Computed values

HfZr₆Rh₂ (space group C2/m)
functional: DFT (r2SCAN)
main component Vzz of the EFG tensor at Hf: -8.35 ×10²¹ V/m²
hafnium electric field gradient (EFG) asymmetry parameter: 0.19
absolute value of eQV_zz/h at the hafnium nucleus: 680 MHz
maximum hafnium nuclear quadrupole resonance (NQR) frequency: 145 MHz
main component Vzz of the EFG tensor at Rh: -3.71 ×10²¹ V/m²
rhodium electric field gradient (EFG) asymmetry parameter: 0.88

C₁₀H₁₂S₃ (space group C2/m)
functional: r2SCAN+rVV10 shifted to the HSE06 gap
refractive index in the long-wavelength limit: 2.12
optical permittivity ε_opt: 4.51
RI at 589 nm: 2.38
birefringence Δn at long wavelengths: 0.939
refractive-index anisotropy at 589 nm: 1.437
direct absorption edge (α = 1 μm⁻¹): 2.74 eV

HfCuAu₂ (space group Pmmn)
functional: DFT (r2SCAN)
imaginary part of the interband dielectric function at 3 eV: 12
imaginary part of the interband dielectric function at 5 eV: 11

KAcCoO₄ (space group P2₁/m)
functional: r2SCAN+U
energy offset ΔE to the next same-spin valence band: 0.00 eV

BaMgZnSn2 (space group I-4m2)
functional: DFT (r2SCAN)
wavelength of the reflectance dip: 440 nm
dip reflectivity R_dip: 52 %

Ti₅Zn₂Sn (space group I4/mmm)
functional: DFT (r2SCAN)
main component Vzz of the EFG tensor at Zn: -4.83 ×10²¹ V/m²
zinc electric field gradient (EFG) asymmetry parameter: 0.00
absolute value of eQV_zz/h at the zinc nucleus: 14.2 MHz
maximum zinc nuclear quadrupole resonance (NQR) frequency: 4.27 MHz
main component Vzz of the EFG tensor at Sn: 2.06 ×10²¹ V/m²
tin electric field gradient (EFG) asymmetry parameter: 0.00

KPuIrO6 (space group C2/m)
functional: DFT (r2SCAN)
atomic volume: 16 Å^3/atom

TiMnPtAl (space group F-43m)
functional: hybrid DFT (HSE06)
theoretical band-gap energy: 1.1 eV

CaAu₂In₄ (space group Cmmm)
functional: DFT (r2SCAN)
orbital-resolved DOS at EF for Ca 3d (eV⁻¹ per Ca atom): 0.20
orbital-resolved DOS at EF for Au 5d (eV⁻¹ per Au atom): 0.060
orbital-resolved DOS at EF for In 5s (eV⁻¹ per In atom): 0.071
orbital-resolved DOS at EF for In 5p (eV⁻¹ per In atom): 0.28

zircon-type scandium arsenate
functional: DFT (r2SCAN)
average Bader charge of Sc: 2.20 e
average Bader charge of As: 2.85 e
average Bader charge of O: -1.26 e

Li₂CeMgSe₄ (space group P2/m)
functional: DFT (r2SCAN)
atomic volume: 22 Å^3/atom

K3U2TiS6 (space group C2/m)
functional: DFT (r2SCAN)
theoretical Eg (insulating spin channel): 3.16 eV